* O dangling bond (backed by one Si) with added OH near the interface of SiO2 on Si(001) (model 2), 3.8 Å into the a-SiO<sub>2</sub> from interface 2: r2SCAN (remark: one site in one model; its depth differs with its charge; the site was built around H, so may be tight; a lower structure may be missing; not checked against measurements) passivation reaction energy (negative if exothermic) exchanging atoms with O<sub>2</sub> molecules and H<sub>2</sub> molecules at a Fermi level at mid-gap of Si -0.63 eV, ΔE<sub>rxn</sub> for passivation (H<sub>2</sub>O in, 1/2 H<sub>2</sub> out, E<sub>F</sub> at Si midgap, neg. = exothermic) 1.86 eV